We ran DFT-HSE06 on S migration by the interstitial mechanism in Si2N2O (Cmc21) (path: the lowest for long-range travel along one line, charge 0) (remark: a rival form or path lies close; not checked against measurements) and found that its pressure derivative of the migration barrier, dE_m/dP is 10.5 Å3, its slope of migration energy vs. tensile biaxial strain in the (001) plane is -244 meV/% and its strain coefficient of the migration energy under uniaxial tension along [100] is -186 meV/%.